Computed values

With HSE06-D3(BJ) on r2SCAN+rVV10 geometries, we obtain for MoSSe on MoSe2 (bilayer, AbA CbC, Se-Mo-S bottom to top) (stacking listed bottom to top, anions in uppercase, layers strained to a common in-plane lattice constant) (remark: not checked against measurements; sensitive to the layer spacing, which this method didn't relax) a total energy relative to the AbA BaB configuration of 35.01 meV per unit cell.
With DD-RSH-CAM, we obtain for a Mo_i center in tetragonal barium titanate (remark: the perfect host is probably unstable at 0 K) a r_min(Mo–O), charge state q = +6 of 1.73 angstrom, a r_min(Mo–O), charge state q = +5 of 1.81 angstrom, a r_min(Mo–O), charge state q = +4 of 1.88 angstrom, a r_min(Mo–O), charge state q = +3 of 1.95 angstrom, a r_min(Mo–O), charge state q = +2 of 2.04 angstrom and a r_min(Mo–O), charge state q = 0 of 2.06 angstrom.
Calculations on C1-structure CoSi2(111) with Si termination and one C adatom per simulation cell (as-cut spacing of 0.77 Å from the top layer to the (Co) layer below, A = 147 Å² per surface cell) with r2SCAN + Boltzmann transport (remark: this method missed its lab check on pure metals) yield a 1 − p, with p the Fuchs specularity parameter (0 for specular reflection) of 0.533, a Δρ·d per surface, thick-film limit of 10.07 μΩ cm nm, a non-specular (diffuse) scattering cross section per defect of 32.3 Å² and a surface-defect resistivity increase times thickness, referred to the clean surface, per 1 nm⁻² of defects of 6.09 μΩ cm nm.
With DFT (r2SCAN), we obtain for alumina [R-3c, #167] (corundum structure, equibiaxial tensile strain in the (10-10) plane, out-of-plane stress relaxed) (remark: on a k-mesh that may miss the band edges) a computed band gap at 0% biaxial strain of 7.19 eV, a computed band gap at 0.8% biaxial strain of 7.03 eV, a computed band gap at 2% biaxial strain of 6.72 eV, a computed band gap at 4% biaxial strain of 6.17 eV, a computed band gap at 6% biaxial strain of 5.62 eV and a computed band gap at 8% biaxial strain of 5.07 eV.
With r2SCAN+rVV10, we obtain for the etch step *MoO2 + *O → MoO3(g) (the Mo is an adatom, and takes O from the terrace) on Mo(110) with its terrace covered by 8.0 O per nm² (A = 1.12 nm² per surface cell) (remark: not checked against measurements; a higher saddle may lie on the way; the saddle may be that of another motion) a kinetic barrier of 0.60 eV, an activation energy of the reverse reaction, measured from the adsorbed products of 0.26 eV and an overall energy barrier, desorption included (largest energy rise from any state to any later state) of 5.64 eV.
Calculations on monoclinic HfO2, space group P21/c, with Te substituted on 12.5% of the cation sublattice (zero stress, one Hf28Te4O64 special quasirandom structure (SQS)) with DFT (r2SCAN) (remark: not checked against measurements) yield a pseudocubic lattice parameter, shortest axis of 5.161 angstrom, a second-longest pseudocubic lattice parameter of 5.184 angstrom and a long-axis lattice parameter of the pseudocubic cell of 5.366 angstrom.
With PBEsol on rescaled r2SCAN geometries, we obtain for a single H atom inserted into amorphous Ti60Ni40 (before zero-point correction, for one supercell, atom in its lowest-energy position 1.89 Å, 1.90 Å, 1.90 Å and 1.94 Å from four nearby Ti atoms) (remark: the same calculation in r2SCAN missed its lab check on diffusion barriers; a learned potential made the glass) a ΔE_sol per atom from H2(g) at the lowest-energy site of -0.92 eV.
With rev-vdW-DF2, we obtain for adsorbed Si2H6 on the Si-terminated (011) facet of PtSi (axes chosen so that b < a < c) a maximum Si–H bond distance in the adsorbate of 1.50 angstrom and a d_Si–Si of the adsorbed species of 2.35 angstrom.
With LAK on r2SCAN geometries, we obtain for an In atom (with a share of the trapped electrons; neighbours O at 2.11, 2.16, 2.25 and 2.41 Å; nearest metal In at 2.87 Å; 3.38 Å from the defect) at interstitial H (charge -1; as a hydroxyl; nearest metals Zn at 2.6 Å, In at 2.8 Å, In at 2.9 Å, In at 3.1 Å and In at 3.1 Å) in amorphous phase of In-Ga-Zn-O with 5:1:3 cation stoichiometry (remark: such values missed their lab check, which had only other elements; a learned potential made the glass; metals trap two of the electrons, and in HSE06 such forms are almost never as stable as charge +1; includes a lasting rearrangement of the glass; the sign means little, as η is near 1) a ¹¹⁵In quadrupolar coupling constant C_Q of -217 MHz and a η (EFG) of 0.95.
With r2SCAN+rVV10, we obtain for the reaction Y* + 3 F* + SiI4(g) → Y vacancy + YF2I(g) + SiFI3(g) at a top Y atom (originally bonded to 8 F) on (010) YF3 surface (A = 1.66 nm² per surface cell) (remark: this method missed its lab check on which materials etch) a ΔE_rxn per atom removed (overall reaction) of 6.00 eV.
With PBEsol ΔSCF on r2SCAN+rVV10 geometries, we obtain for a Cl atom (in ClH2Si; bonded to Si) of reacted SiH2Cl2 (split into ClH4NSi (with NH2 from the slab, with no bond to the surface) and Cl (on Si)) on Si(100)-2×1 surface saturated with H–Si–Si–NH2 dimers, all oriented the same way within a row (adsorbate coverage of 0.85 per nm²) (remark: its lab check passed, but had no case like this; other products may be lower) a Cl 2p3/2 binding energy (referenced to the vacuum level of the adsorbate-free surface, calibrated to one measured line) of 203.92 eV.
Calculations on the reaction La* + 3 F* + 2 Sn(acac)2(g) → La vacancy + LaF(acac)2(g) + 2 SnF(acac)(g) at a top La atom (originally bonded to 9 F) on (0001) LaF3 surface (A = 1.33 nm² per surface cell) with RPBE//r2SCAN+rVV10 (remark: r2SCAN+rVV10 missed its lab check on which materials etch) yield a ΔE_rxn per atom removed (overall reaction) of 1.68 eV.